compound; symmetry; case; functional; remark; result
the aqueous conversion of [Cu(C4H2O4)(H2O)2]⁻ (T-shaped, singlet, ligand bound by 1 carboxyl O) to [Cu(C4H3O4)(OH)]⁻ (linear, singlet, ligand bound by 1 carboxyl O, protonated at carboxyl O); -; "balanced by liquid water; ligand, in any protonation state: maleate"; ωB97M-V/SMD//B3LYP-D4 with no outer waters; not checked against measurements; standard-state Gibbs free energy change (25 °C) 1.0 kJ mol⁻¹
cubic KTaO3 (potassium tantalate); Pm-3m, #221; cubic perovskite, [110] uniaxial-stress tensile loading, transverse and shear stresses relaxed; DFT (r2SCAN); "run without spin, though a magnetic state lies lower at the highest stress; past the first instability in r2SCAN"; "effective elastic modulus of the slowest sound wave at tensile strain ε = 1% 105.6 GPa; effective elastic modulus of the slowest sound wave at tensile strain ε = 2.5% 102.8 GPa; effective elastic modulus of the slowest sound wave at tensile strain ε = 5% 98.0 GPa; effective elastic modulus of the slowest sound wave at tensile strain ε = 7.5% 93.2 GPa; effective elastic modulus of the slowest sound wave at tensile strain ε = 12.5% 83.2 GPa; effective elastic modulus of the slowest sound wave at tensile strain ε = 20% 37.2 GPa"
Hf0.25Zr0.75O2:Si (Pca2₁, Si on 3.12% of cation sites); -; mechanically free, single Zr24Hf7SiO64 SQS, monodomain, long axis as 1, polarization as 3, sign of P taken from the fluorite reference; hybrid DFT (HSE06); not checked against measurements; "elastic stiffness C44 83 GPa; elastic stiffness C55 64 GPa; elastic stiffness C66 108 GPa"
ordered Hf0.5Zr0.5O2; Pc, #7; Sr–vacancy complex (Sr_Hf–v_O), polar orthorhombic phase, Hf and Zr in alternate (001) planes, charge +1, spin 1/2, on the O site with 2 Hf and 1 Zr at a mean 2.11 Å, about C1 symmetry, nucleus: Zr with 7 O at 2.07 to 2.26 Å, 2.07 Å from the atom with the most spin; hybrid DFT (HSE06); this charge is never the stable one; "⁹¹Zr nuclear quadrupole coupling constant (NQCC) -26.4 MHz; EFG asymmetry parameter η 0.79; Voronoi spin population of the atom -0.007 electrons; s contribution to the site's PAW-sphere spin magnetisation -0.002 electrons; Nd↑ − Nd↓ in the atom's PAW sphere -0.006 electrons"
P vacancy near the interface between HfO2 and In-terminated InP(001); -; 2.0 Å into the InP from interface 2, the lower cation-terminated (001) face of InP against HfO2, at a site bonded to 4 In; hybrid DFT (HSE06); "one site in one model; this method missed its lab check"; ΔQ (+3/+1) 16.7 amu^½ Å
oxygen interstitial close to the amorphous ZrO2/amorphous SiO2 interface; -; d = 0.6 Å from interface 1 into a-ZrO2, bonding: 2 O (q = +2), 2 Si + 1 Zr (q = -2); DFT (r2SCAN); "one site in one model; a metastable level in HSE06; the defect moves or rebonds away from this site; the same calculation in HSE06 missed its lab check"; (+1/0) charge transition level above the VBM of amorphous ZrO2 0.73 eV
rearranged form of bare β-Ga2O3(010); -; recoil ejection of Ga from the surface, kick along the outward normal to the Ga atom, which has 4 Ga-O bonds to the surface and lies 0.29 Å below the highest atom, 1.37 nm² cell at 0 K; HSE06 on r²SCAN geometries; not checked against measurements; vertical dissociation energy for removing a neutral gallium atom at fixed geometry 11.26 eV
monoclinic ZrO2(010) between TiN(001) electrodes with 5.5 more O per nm²; -; "Cl on N's site (in the electrode's outer plane; nearest its centre are Cl at 0.0 Å, Ti at 2.4 Å and Ti at 2.5 Å) in a stack"; PBEsol on r²SCAN geometries; "atoms' shifts narrowly missed their lab check; one small model of the interface"; "defect-induced N 1s XPS binding energy shift in the initial-state approximation, averaged over 2 atoms located 3.0 Å from the center of the defect -0.08 eV; defect-induced O 1s BE shift in the initial-state approximation (one atom, 3.0 Å from the defect center) -0.03 eV; mean initial-state N 1s core-level shift (CLS) in binding energy due to the defect for 2 atoms at 3.1 Å from its centre (lower in value of 2 inequivalent sets there) -0.03 eV; defect-induced ΔEB(N 1s) (initial state, averaged over 2 atoms 3.1 Å from the defect center, higher of 2 distinct values there) 0.07 eV; defect-induced O 1s BE shift in the initial-state approximation (one atom, 3.1 Å from the defect center) 0.08 eV; defect-induced N 1s BE shift in the initial-state approximation (one atom, 3.2 Å from the defect center) 0.09 eV"
gaseous W(CF3)F5; -; name: pentafluoro(trifluoromethyl)tungsten; G0W0@ωB97X-D3(BJ)//ωB97X-D3(BJ); not checked against measurements; "binding energy of occupied level 13, counted from the highest, with levels of like energy grouped 37.5 eV; binding energy of occupied level 14, counted from the highest, with levels of like energy grouped 38.5 eV"
monoclinic HfO2(001) on amorphous SiO2; -; "O atom (bonded to 1 Si at 1.62 Å and 2 Hf at 2.08 to 2.48 Å; 2.8 Å from the defect's centre; 0.2 Å into the monoclinic HfO2 from the interface) at an O vacancy (charge 0; 0.6 Å into the amorphous SiO2 from the interface) in a stack"; hybrid DFT (HSE06); one small model of the interface; IAO-derived net atomic charge q(O) in the ground state -0.87 e
AlN(10-10) passivated with one NH2 group on every outermost Al and one H atom on every outermost N; -; band of the Al-N stretch of NH bonded to Al and Hf (one mode per cell) at the reacting site after the step N-H* + Hf(NMe2)4 → N-Hf(NMe2)3* + HNMe2, lateral cell size 0.9 nm²; r²SCAN+rVV10; "noisy force constants; the product may have lower forms"; harmonic wavenumber 818 cm^-1
tetragonal W5Si3 (pentatungsten trisilicide); I4/mcm, #140; W5Si3-type, uniaxial tension along [100], other stress components relaxed; RPBE; not checked against measurements; engineering tensile strain at peak stress 17.5 %
ZnTe (zinc telluride); -; Ga substituting for Zn (Ga_Zn), N_defect = 1e20 cm^-3, charge state +1, free-carrier scattering omitted; PBEsol (partly with r²SCAN force constants) + T-matrix and Boltzmann transport; "the same calculation in r2SCAN missed its lab check on dopants that give free carriers; the defect's scattering is probably a little low"; "LTC at 300 K with a 20 nm boundary MFP 2.79 W/m-K; LTC at 300 K with a 100 nm boundary MFP 6.04 W/m-K; LTC at 300 K with a 1000 nm boundary MFP 12.8 W/m-K"
hydroxylated monoclinic HfO2(-111), with 2.3 terminal OH and 2.3 bridging OH per nm²; -; "reaction O-AlMe2* + H2O → O-AlMe(OH)* + CH4 (co-reactant's ligand exchange; following O-H* + AlMe3 → O-AlMe2* + CH4; the grafted Al is bonded to one O and one OH of the surface), 1.31 nm² cell"; transition-state theory on HSE06-D3(BJ)//r²SCAN+rVV10; "r2SCAN+rVV10 missed its lab check on barriers; a higher saddle may lie on the way; the barrier may be largely the molecule's release from another site"; "common logarithm of the reaction rate in s⁻¹ per open site under 1 Torr of reactant gas at 300 °C 4.8; common logarithm of the reaction rate in s⁻¹ per open site under 1 Torr of reactant gas at 400 °C 4.4; log10(k/s⁻¹) from the adsorbed state at 100 °C 0.3; log10(k/s⁻¹) from the adsorbed state at 200 °C 3.1; log10(k/s⁻¹) from the adsorbed state at 300 °C 4.8; log10(k/s⁻¹) from the adsorbed state at 400 °C 6.1"
surface reaction ZnI(ads) → Zn(ads) + I(ads) on Cu(111); -; -; harmonic transition-state theory on rev-vdW-DF2; "this method missed its lab check on barriers; no saddle was found on the path"; log10 kb (s⁻¹ per site, unit coverages) at 300 °C 12.4
gaseous Ni(CO)(N2); -; name: carbonyl(dinitrogen)nickel; binary-encounter-Bethe (BEB) theory on G0W0 levels//ωB97X-D3(BJ); not checked against measurements; "total electron ionization cross section at 8 eV 0.132 Å²; total electron ionization cross section at 10 eV 0.743 Å²; total electron ionization cross section at 12 eV 1.32 Å²; total electron ionization cross section at 15 eV 2.05 Å²; total electron ionization cross section at 20 eV 3.70 Å²; total electron ionization cross section at 30 eV 6.66 Å²"
clean Ni(111) surface; -; "surface Ni atom (bonded to H and 9 Ni; level with the adsorbate-free surface's top heavy atom; one of 2 alike) beside the adsorbed product of the step N2H4 → NHNH2* + H* (N2H4 dissociates at a bond to H), 1.20 nm⁻² coverage"; RPBE ΔSCF on r²SCAN+rVV10 geometries; "its calibration, in a metal, may not carry over; the product may have lower forms; about the mean of a spin-split line"; Ni 2p3/2 binding energy (referenced to the Fermi level, calibrated to one measured line) 851.89 eV
HCOOH(ads) → HCO(ads) + OH(ads) on EtCp-precovered Rh(111) (1.9 (EtCp) per nm²); -; simulation cell of 1.57 nm² in the surface plane; rev-vdW-DF2; not checked against measurements; surface reaction energy ΔE, each adsorbate in its own cell -0.23 eV
adsorbed Ta(CH3)3Cl2 on the Al-terminated (110) surface of Al3Ta at a preadsorbed Al coverage of 17.2 atoms nm⁻²; -; simulation cell of 1.4 nm² in the surface plane; RPBE//rev-vdW-DF2; the same calculation in rev-vdW-DF2 missed its lab check on clean surfaces; adsorption energy E_ads (negative = bound) 0.27 eV
GaN (gallium nitride); -; Sn–Zn complex (Sn_Ga–Zn_Ga), energetically preferred configuration in each charge state; DFT (r2SCAN); not checked against measurements; "P_min (q = 0), lowest principal value of the elastic dipole tensor Pij (P > 0 for expansion) 9.4 eV; P2 (q = 0), elastic dipole tensor eigenvalue with P1 ≤ P2 ≤ P3 (positive for expansion) 10.2 eV; P1 in the 0 charge state (elastic dipole principal values ordered P1 ≥ P2 ≥ P3, positive for dilatation of the crystal) 10.2 eV"
bare Ir(111); -; ordered monolayer of the carboxylic acid C7H6O2 (R-COOH → RCOO* + ½ H2, R = phenyl), 3.93 molecules per nm², 2 per cell; rev-vdW-DF2; -; "avg. no. of bonds to substrate 2 per molecule; mean bond length between adsorbate O and surface Ir 2.09 angstrom"
amorphous phase of In-Ga-Zn-O with 3:1:1 cation stoichiometry; -; "Zn atom (bonded to 3 O; to 4 O without the defect; 1.79 Å from the defect) at an O vacancy (charge 0; the missing O was bonded to 2 In and 2 Zn; nearest metals Zn at 1.6 Å, Zn at 1.8 Å, In at 1.8 Å, In at 2.5 Å and Zn at 3.7 Å)"; DFT (r2SCAN); "not checked against measurements; a learned potential made the glass; with the core hole its sign may differ"; "initial-state Zn 1s binding energy relative to the average for zinc in the defect-free film 0.77 eV; initial-state Zn 1s core-level binding energy shift relative to the same atom in the defect-free structure 0.91 eV"
diamond (111) (H-terminated apart from the reacting site); -; reaction NH2* → NH2(g) (desorption of a radical) at a surface C atom, C-H at a neighbouring site, 0.88 nm² periodic surface cell; ωB97M-V//r²SCAN+rVV10; not checked against measurements; desorption reaction energy 4.03 eV
amorphous In-Ga-Zn oxide (In:Ga:Zn = 5:1:3); -; "Zn atom (bonded to 3 O; to 4 O without the defect; 3.83 Å from the defect) at an O vacancy holding one H (charge -1; as H on metal; the missing O was bonded to 4 In; nearest metals In at 1.7 Å, In at 1.8 Å, In at 2.2 Å, In at 2.4 Å and Zn at 3.2 Å)"; DFT (r2SCAN); "not checked against measurements; a learned potential made the glass; it may ionize in a larger cell; metals trap two of the electrons, and in HSE06 such forms are almost never as stable as charge +1; without the cell's charged background, about 0.2 eV higher per unit of positive charge; with the core hole its sign may differ"; "initial-state Zn 1s binding energy relative to the average for zinc in the defect-free film 0.52 eV; initial-state Zn 1s core-level binding energy shift relative to the same atom in the defect-free structure 0.25 eV"
hydroxyl-covered hexagonal La2O3(0001) bearing 10.0 OH groups per square nanometer; -; C atom (bonded to H and 2 O, and to O of the surface) of intact adsorbed HCOOH, 0.83 nm⁻² coverage; PBEsol ΔSCF on r²SCAN+rVV10 geometries; "its lab check passed, but had no case like this; one of several forms of this termination; the surface is metastable, as it has a lower form; at best metastable, as a reacted form is lower; a bond of the surface opens; a little less sure, as it converged slowly"; C 1s BE (vs. E_vac of the adsorbate-free surface, one-point calibration to experiment) 292.54 eV
Ga dangling bond back-bonded to three N atoms near the interface of SiO2 on the polar faces of Al0.25Ga0.75N; -; 0.6 Å into the Al0.25Ga0.75N from interface 1, the metal face, (0001), of Al0.25Ga0.75N against SiO2, total charge 0, reaction: among the atoms of Ga• + H2O, a step that breaks Ga-O and O-H and forms Al-O, Ga-H, Ga-O and Ga-O; r²SCAN+rVV10; "one path at one site in one model; may include a change elsewhere in the stack; the products have a lower arrangement; not checked against measurements"; energy change from the isolated neutral dangling bond and gaseous H2O to the final state -0.18 eV
amorphous phase of In-Ga-Zn-O with 5:1:6 cation stoichiometry; -; nearest metal to an H on metal at interstitial H (charge -1); LAK ΔSCF on r²SCAN geometries; "not checked against measurements; a learned potential made the glass; without the cell's charged background, about 0.2 eV higher per unit of positive charge; some sites include a lasting rearrangement of the glass; most sites probably have a lower form"; "average Zn 2p BE shift for the 14 sites with 3 O and 1 H nearest neighbors (vs. the Zn mean in the defect-free film) 0.11 eV; average Zn 2p BE shift for the 4 sites with 4 O and 1 H nearest neighbors (vs. the Zn mean in the defect-free film) 0.03 eV"
gaseous SnO2; -; name: tin dioxide; G0W0@ωB97X-D3(BJ)//ωB97X-D3(BJ); -; binding energy of occupied level 1, counted from the highest, with levels of like energy grouped 11.0 eV
alpha-germanium selenide; Pnma, #62; Be substituting for Ge (Be_Ge), chemical potentials referenced to the elemental phases; r²SCAN+rVV10 with HSE06 band edges; not checked against measurements; "defect formation energy with EF halfway between the VBM and CBM -0.58 eV; q minimizing the formation energy E_f(q) at EF = Eg/2 above the VBM 0.00 e"
intermediate of the gas-phase ligand exchange Pt(CH3)3Cp + AlCl3 → Pt(CH3)3Cl + AlCpCl2; -; singlet, with both the reactant and the product bonds; r²SCAN-D4//ωB97X-D3(BJ); not checked against measurements; enthalpy minus the summed enthalpies of the isolated reactants, all at 298 K -98.0 kJ mol⁻¹
wurtzite-type AlN with zinc substituted on 8.33% and titanium on 8.33% of the cation sites; -; (0001) film biaxially strained by -2%, one Al40Zn4Ti4N48 SQS, P reversal in 48 f.u., lowest path found, path unconstrained; HSE06 on r²SCAN+rVV10 geometries; -; calculated bandgap (at the transition state) 2.71 eV
an extra Ag atom in organosilicate glass (SiCOH) with one methyl group to each Si; -; charge -1, Fermi level at mid-gap, mean over cells' lowest sites; DD-PBE0 on r²SCAN geometries; "not checked against measurements; the glass is a bond-switching model"; dissolution energy with respect to a free Ag atom 2.24 eV